DFT results

[r2SCAN+rVV10] amorphous SiO2 with 4.1 OH per nm², gain peak (mostly the O-H stretch of hydrogen-bonded OH bonded to Si; the lower in wavenumber of 2 such) in the infrared difference spectrum (after less before, reacting groups only, field normal to the surface, 20 cm-1 line width) of the step O-H* + O-Hf(C5H5)(NMe2)2* → (O)2Hf(C5H5)(NMe2)* + HNMe2 (earlier: HfCp(NMe2)3 binds at O-H and loses NMe2 as HNMe2), 1.5 nm² cell (remark: not checked against measurements; one small patch, and a learned potential made the glass; the product may have lower forms): IR intensity gain per cell, expressed as a single line of equal peak height = 350 km/mol